Computed values

We ran r²SCAN on tetragonal Mg2CuGaSe4 (#121) (+2.4% strain applied along the [110] axis) and found that its a-axis length is 5.851 Å, its cell parameter along the c axis is 11.33 Å, its density ρ is 4.264 g/cm3, its mean nearest-neighbour distance is 2.468 Å, its d_min(Mg–first shell) is 2.559 Å and its longest Mg bond length in the first coordination shell is 2.569 Å.
When tetragonal InGa2AlP4 (#111) (+0.5% isotropic strain within the (001) plane) is calculated with r²SCAN, the a-axis length is 5.589 Å, the cell parameter along the c axis is 5.554 Å, the density ρ is 3.877 g/cm3, the mean nearest-neighbour distance is 2.399 Å, the d_min(In–first shell) is 2.516 Å and the longest In bond length in the first coordination shell is 2.516 Å.